Task: estimate the PET-OMat-S (machine-learned potential) result for monoclinic HfW2MoN4 [Pm].
Answer: Voigt–Reuss–Hill shear modulus 177.4 GPa, Young's modulus E in the Hill approximation 452.2 GPa, maximum zone-centre vibrational frequency of the computational cell 609.8 cm^-1, mixing enthalpy with respect to Pmn21 W3MoN4 and Pmn21 Hf3MoN4 -70.14 meV atom⁻¹, Voigt-Reuss-Hill Poisson ratio ν_VRH 0.275 and polycrystalline P-wave velocity 6.476 km/s

Q: What does GGA-PBEsol give for the neutral Mg_{Te} defect in rhombohedral MgHgSeTe [R3m] (cell size N_atoms = 28)?
A: The largest single-site spin moment (m_max) is 0.004 Bohr magnetons.